Q: What does LDA give for AlBN2 [P3m1] (-1% biaxial strain in the (0001) plane)?
A: The directionally averaged hole effective mass (harmonic mean) is 0.872 m0.

Q: What does HSE03 give for CsPbI2Br [Pmmm] (initial space group P21/m)?
A: The theoretical band-gap energy is 2.64 eV.

Task: estimate the r2SCAN+rVV10 result for fcc Ir [Fm-3m].
Answer: compression modulus 390 GPa
When Ir (Fm-3m) is measured, the bulk modulus is 371 GPa (fcc, 298 K, annealed).

Task: estimate the PET-OMat-S (machine-learned potential) result for ordered WGe0.25Si1.75 [Pm] (remark: without LO-TO splitting).
Answer: ω_max(Γ) 419 cm-1

Q: What does PBEsol give for zinc metasilicate [Ibam] (uniaxial [100] strain of +1.5%, laterally clamped)?
A: The directionally averaged hole effective mass (harmonic mean) is 1.566 m0, the strain energy is 1.318 meV/atom and the uniaxial normal stress (compression negative) is 2.020 GPa.

Task: estimate the optB88-vdW result for alpha-PbO [P4/nmm].
Answer: electron effective mass 0.38 m0

Task: estimate the PBEsol result for RuSi2 [Fm-3m].
Answer: ρ 5.823 g/cm³, average nearest-neighbour interatomic distance 2.442 angstrom, a-axis length 5.639 angstrom and avg. NN distance at the Ru site (8 neighbors) 2.442 angstrom

Q: What does PBE+D3 give for In2GaAlO6 [P-6m2]?
A: The theoretical min. direct gap is 2.100 eV.